Calculated properties

MACE-MPA-0 (machine-learned potential) run on rhombohedral TaNb3Mo3Al in R3, (11-20)-plane biaxial strain: -0.75% finished: strain energy E_s = 1.447 meV per atom, average in-plane normal stress (+ tensile, − compressive) = -1.838 GPa
MACE-MPA-0 (machine-learned potential) run on WRhNi2 in I4/mmm, -1.5% biaxial strain in the (100) plane finished: strain energy E_s = 6.918 meV per atom, average in-plane normal stress (+ tensile, − compressive) = -5.899 GPa